We ran PBE on RuRh₃ in Imm2, No. 44 and found that its density is 12.16 g cm⁻³, its ⟨d_NN⟩ is 2.674 Å, its a-axis length is 2.721 Å, its unit-cell edge length b is 8.722 Å, its unit cell dimension c is 4.716 Å and its mean bond length at the Ru site for 12-fold coordination is 2.702 Å.